First-principles data

According to DFT (r2SCAN), AgSbS in C2/m, No. 12 (at p = 3 GPa) (remark: without LO-TO splitting) has a highest optical phonon frequency at Γ of 297 1/cm.
According to PET-OMat-S (machine-learned potential), Zr$_2$RuZn in P4/mmm, No. 123 (remark: without LO-TO splitting) has a highest optical phonon frequency at Γ of 218 1/cm.
According to HSE12s, AlNbO$_4$ in I4$_1$md, No. 109 has a bulk modulus B$_0$ of 243 GPa.
According to DFT-PBEsol, Mg2GaGe in C2 has an electronic density of states near the Fermi level (within about 0.4 eV) of 0.232 states/eV per atom and a highest phonon frequency at q = 0 for the cell used in the calculation of 278.9 1/cm.
At the DFT (r2SCAN) level, InGaAsSb in P2$_1$/m, No. 11 shows a ΔH$_f$ of 0.0 eV/atom.
According to PET-OMat-S+D3(BJ) (machine-learned potential), InAl$_3$As$_4$ in I$\bar{4}$2m, No. 121 has a ΔH$_f$ of -0.3 eV/atom.
At the DFT (r2SCAN) level, Sc$_2$TiAl in Fm$\bar{3}$m, No. 225 shows an electronic density of states near the Fermi level (within about 0.2 eV) of 0.804 states/eV per atom, an avg. Fermi velocity v$_F$ of 2.783 10⁵ m/s, a spin polarization near the Fermi level of 1.41 % and a maximum spin magnetic moment on a single atom of 2.086 μ_B.
At the PET-OMat-S (machine-learned potential) level, KAgH$_3$ in I4/mmm, No. 139 shows a V/N of 14 Å³/atom.
At the evGW0@r2SCAN level, Mg$_2$CdZnSe$_4$ in Cm, No. 8 shows a theoretical bandgap of 3.1 eV.
According to hybrid DFT (HSE06), Cs$_2$CdBr in Cmcm, No. 63 has a ΔH$_f$ of -1.0 eV/atom.
At the DFT (r2SCAN) level, LuCo2Ge2 in I4/mmm (remark: without LO-TO splitting) shows a highest optical phonon frequency at Γ of 316 1/cm.
According to MACE-MPA-0 (machine-learned potential), Ni3PdGa8 in Pm-3m has a G$_{VRH}$ of 26.95 GPa, a VRH Young's modulus of 73.53 GPa, an elastic stiffness c11 of 112.7 GPa, an elastic stiffness c12 of 79.11 GPa, an elastic stiffness c44 of 36.98 GPa and an isotropic Poisson ratio (VRH) of 0.364.
According to DFT-PBEsol, Hf$_5$Co$_3$ in P4/mmm, No. 123 has a magnetic moment per atom of 0.1 μB/atom.
At the DFT (r2SCAN) level, Ta₂NbWRu₂ in Cmmm (+1.5% uniaxial strain along [001]) (remark: without LO-TO splitting) shows a highest optical phonon frequency at Γ of 238 1/cm.
At the hybrid DFT (HSE06) level, IrPdCuGa in F$\bar{4}$3m, No. 216 (-2% biaxial strain parallel to (001)) shows a minimum optical phonon frequency ω$_{min}$ at the Γ point (imaginary modes negative) of 141.4 1/cm.
At the hybrid DFT (HSE06) level, Ti$_2$PtRe in P4/mmm, No. 123 (remark: doubtful: it includes the strain energy of another functional's geometry) shows a ΔH$_f$ of -0.8 eV/atom.